First-principles data

ordered GaSe$_{0.875}$S$_{0.125}$ (P3m1) (-2.4% biaxial strain in the (0001) plane) was studied in PBE+D3(BJ), where its mean electron mass equals 0.51 electron masses.